DFT results

Al2HfTi2O9 (R-3c)
functional: DFT (r2SCAN)
E_form: -3.38 eV atom⁻¹